{"formula": "2H-MoSe₂", "case": "Sn_Se, using elemental reference phases for the atomic chemical potentials", "xc": "rev-vdW-DF2 with HSE06 band edges", "remark": "not checked against measurements", "midgap formation energy [eV]": 2.59, "stable charge state q at midgap EF [e]": -1}
{"formula": "hexagonal WC", "sg": "P6̄m2", "case": "Si randomly substituted for W, W-site fraction 6%, overall site fraction 2.9/100", "xc": "PBEsol", "minimum interatomic distance r_min for Si-Si pairs [Å]": 4.07, "smallest separation between any silicon atom and its nearest tungsten neighbour [Å]": 2.66, "smallest separation between any silicon atom and its nearest carbon neighbour [Å]": 2.03, "minimum interatomic distance r_min for W-W pairs [Å]": 2.80, "smallest separation between any tungsten atom and its nearest carbon neighbour [Å]": 2.09, "minimum interatomic distance r_min for C-C pairs [Å]": 2.66}
{"formula": "a-InGaZnO₄ (cooling rate 270 K/ps)", "case": "Zn atom (bonded to 5 O; to 4 O without the defect; 2.40 Å from the defect) at interstitial H (charge -1; as a hydroxyl; nearest metals Zn at 2.4 Å, Zn at 2.5 Å, In at 2.7 Å, In at 2.8 Å and Ga at 3.2 Å)", "xc": "LAK on r²SCAN geometries", "remark": "such values missed their lab check; a learned potential made the glass; metals trap two of the electrons, and in HSE06 such forms are almost never as stable as charge +1", "⁶⁷Zn NMR quadrupolar coupling parameter C_Q [MHz]": 19.4}
{"formula": "aqueous ligand exchange reaction [Hf(OH)₆]²⁻ + H₂O₂ → [Hf(O₂)(OH)₄(H₂O)]²⁻ + H₂O", "case": "ligand, in any protonation state: peroxide", "xc": "ωB97M-V/C-PCM//B3LYP-D4 with no outer waters", "remark": "not checked against measurements, and ωB97M-V/SMD's mean absolute error on binding constants is 8.1 log units", "base-10 logarithm of the equilibrium constant at 25 °C": 0.9}
{"formula": "Zr in place of Ga at the 180° domain wall on (10-10) in wurtzite GaN", "case": "the zigzag inversion boundary IDB*, charge +1, one defect per 99 Å² of wall", "xc": "r²SCAN on r²SCAN+rVV10 geometries", "remark": "not checked against measurements; uncorrected for its images' field, which can attract the wall", "energy of attraction between the defect and the domain wall (negative if they repel) [eV]": 0.072, "absolute difference in defect energy between the two domains [eV]": 0.000}
{"formula": "gaseous PCl2(OtBu)⁻", "case": "doublet, anion of: (tert-butoxy)dichlorophosphine", "xc": "ωB97X-D3(BJ)", "zero-point vibrational energy [eV]": 3.506}
{"formula": "SiBr₃N(CH₃)₂ adsorbed on the (101̄2) facet of NbSi₂ with Si as the terminating layer", "xc": "rev-vdW-DF2", "adsorption-induced change in zero-point energy [eV]": 0.02, "net Bader charge of the adsorbate [e]": 0.01, "ΔΦ upon adsorption (1 adsorbate per 1.53 nm²) [eV]": -0.69, "harmonic ν_max of the adsorbate [cm^-1]": 3033}
{"formula": "zinc-blende GaAs", "case": "Au_Ga, q = -2, defect density 1×10²⁰ cm⁻³, without phonon-carrier scattering", "xc": "r²SCAN + T-matrix and Boltzmann transport", "remark": "this method missed its lab check on dopants that give free carriers; the defect's scattering is probably a little low", "lattice thermal conductivity κL at room temperature including only the force-constant perturbation of the defect [W/(m K)]": 26.8}
{"formula": "water-induced splitting of the Si–N linkage of Si(OH)₃-NH₂ (a molecular model of silicon nitride) in aqueous media", "case": "associative pathway in pure water, 2 extra explicit H2O", "xc": "ωB97M-V/SMD//B3LYP-D4", "remark": "this method missed its lab check; the change with temperature is unreliable; ωB97M-V's Si-N barriers are far below those from measured etch rates", "overall free-energy barrier ΔG‡ (80 °C, largest climb from the reactants or any earlier minimum) [kJ/mol]": 70.5, "log10 of the Eyring rate constant per bond (s⁻¹) in pure water at 80 °C": 2.4, "overall free-energy barrier ΔG‡ (160 °C, largest climb from the reactants or any earlier minimum) [kJ/mol]": 85.6, "log10 of the Eyring rate constant per bond (s⁻¹) in pure water at 160 °C": 2.6}
{"formula": "wet-etch step in which aqueous HF₂⁻ breaks the Si-O bond of SiF₂-O in a SiF₂O(SiH₂O)₂ ring model of strained SiO₂", "case": "3 additional explicit water molecules, 1 M etchant, associative mechanism", "xc": "ωB97M-V/SMD//B3LYP-D4", "remark": "this method missed its lab check", "ΔE_elec of the reactant complex vs. separated reactants [kJ/mol]": -43.5, "electronic energy of the first transition state (Si-F bond formation) relative to the separated reactants [kJ/mol]": -39.2, "relative electronic energy of the first intermediate (adduct, separated reactants = 0) [kJ/mol]": -60.5, "electronic energy of the second transition state relative to the separated reactants (Si-O forms and H transfer) [kJ/mol]": -47.5, "E_elec rel. to isolated reactants (2nd intermediate, adduct) [kJ/mol]": -74.7, "ΔE(TS3) vs. separated reactants (2 H transfers) [kJ/mol]": -53.8}
{"formula": "V_O in amorphous In-Ga-O (In:Ga = 1:1 at. ratio)", "case": "mean value over the sites", "xc": "r²SCAN + transition-state theory", "remark": "a learned potential made the glass; not checked against measurements", "log10(rate/s⁻¹) at T = 100 °C, vacancy migration by the lowest-barrier single hop, charge +2": 3.8, "log10(rate/s⁻¹) at T = 250 °C, vacancy migration by the lowest-barrier single hop, charge +2": 6.5, "log10(rate/s⁻¹) at T = 400 °C, vacancy migration by the lowest-barrier single hop, charge +2": 8.0}
{"formula": "bare rutile SnO2(110)", "case": "ordered monolayer of the thiol C8H18S (R-SH → RS* + H*, R = octyl, H* on a surface anion)", "xc": "optB88-vdW on rev-vdW-DF2 geometries", "remark": "not checked against measurements; sensitive to the slab's thickness; a small difference, which magnifies errors; at one density or more, the slab's gap closes, so charge may pass between its sides", "grafting energy per additional molecule between grafting densities of 3.11 and 4.66 nm⁻² (negative = favourable) [eV]": -1.0}
{"formula": "bare W(110)", "case": "Mo(CO)6 adsorbed, 1.13 nm² cell", "xc": "optB88-vdW//r²SCAN+rVV10", "remark": "not checked against measurements; the adsorbed molecule has a nearly broken bond", "non-dissociative adsorption energy (negative if bound) [eV]": -4.43}
{"formula": "loss of neutral CO from Cr(CO)₆⁻ to form Cr(CO)₅⁻ in the gas phase", "xc": "ωB97M-V//ωB97X-D3(BJ)", "remark": "not checked against measurements", "ΔE of dissociation at 0 K [eV]": 0.05}
{"formula": "Si₃₀C₁₀O₅₅H₃₀ supercell representing OSG (SiCOH) with 1 terminal methyl per 3 Si", "case": "reaction Si-O + H2 → Si-H + H-O of one molecule with one Si-O bond, one bond selected for low ETS, r = 1.62 Å, CN(attacked Si) = 4 O, CN(leaving O) = 2 Si, θ(Si–O–Si) = 122°", "xc": "transition-state theory on r²SCAN+rVV10", "remark": "not checked against measurements; the glass is a bond-switching model; may be several orders of magnitude too high; no tunnelling or back reaction", "decadic logarithm of the rate coefficient in s⁻¹ for a molecule in the site neighbouring the bond at 25 °C": -28.3, "log10 of the reaction rate per bond in s⁻¹ at 25 °C, in equilibrium with the gas at 1 bar": -29.9}
{"formula": "silicon–potassium neutral-atom pair in isolation", "case": "b = 0 trajectory on the lowest electronic state found, as a function of relative translational energy", "xc": "scalar-relativistic MP2", "remark": "not checked against measurements", "distance of closest approach r0 at E = 1000 eV [Å]": 0.4306, "distance of closest approach r0 at E = 3000 eV [Å]": 0.2675}